r2SCAN predicts that CaCoB2 [Pnma] has a modulus of elasticity in shear of 86 GPa and an elastic modulus of 208 GPa.
r2SCAN gives Ba10As2Se7 [P21/c] a modulus of elasticity in shear of 18 GPa and an elastic modulus of 46 GPa.
r2SCAN+rVV10 gives Os2As3Se [C2/m] a theoretical VBM–CBM gap of 0.2 eV.
HSE06 predicts that K3MoO5 [R-3m] has a theoretical minimum vertical gap between the valence and conduction bands of 2.63 eV and a theoretical Eg^SOC of 2.62 eV.
r2SCAN+U+rVV10 gives Cu2Si3O7 [Cmc21] a ρ_calc of 3.03 g/cm3 and a decomposition energy (negative if stable) of 85 meV per atom.
r2SCAN gives tripotassium vanadate (K3VO4) [I-42m] a ρ_calc of 2.40 g/cm3 and an E_coh per atom of 4.62 eV per atom.
HSE06 gives K2MgHfTe4 [P2/m] a theoretical minimum vertical gap between the valence and conduction bands of 1.04 eV and a theoretical Eg^SOC of 0.74 eV.
r2SCAN+rVV10 gives Rb4Gd2MgHfO8 [Cmcm] a ρ_calc of 6.42 g/cm3, a decomposition energy (negative if stable) of 73 meV per atom and an E_coh per atom of 5.50 eV per atom.
HSEsol predicts that KGd3O2NI3 [C2/m] has a formation energy per atom of -2.4 eV per atom.
r2SCAN gives CaAu8Al4 [I4/mmm] an atomic volume of 18 Å³ per atom.
r2SCAN with independent particles and HSE06's gap gives Ba2Cd3O5 [C2/m] (gap: HSE06, wavelength: 589, thickness: 500) a spread of the absorption onset energy E_onset between polarisations of 0.26 eV, an abs. coeff. (589 nm) of 0.00 per μm, a photovoltaic efficiency limit for an absorber thickness of 500 nm of 8.5 % and a high-frequency dielectric constant ε∞ in the independent-particle approximation of 4.40.
r2SCAN gives Sr2PdSe [I41/amd] a net magnetic moment μ of 0.0 Bohr magnetons per atom.